DFT results

1. initially bare Al(111), after adsorbing 3.6 H per nm², 0.83 nm² cell: r2SCAN+rVV10 (remark: from a provisional projection) mean H–Al pair ICOHP at the fcc adsorption site (added H coordinated by 3 Al) -1.99 eV, average H-Al bond order (ICOBI) for added H at an fcc hollow site bonded to 3 Al 0.26